Calculated properties

Bi_Se^0 (site 3 of 3) in nevskite (BiSe) (supercell of 36 atoms, under bismuth-rich conditions) was studied in PBE+D3(BJ), where its E_f equals 0.19 eV. S_W^0 (site 3 of 3) in NbW3S7Se (P3m1, #156) (36-atom cell, chemical potentials of the pure elements) was studied in r²SCAN+D3(BJ), where its E_f equals 5.70 eV.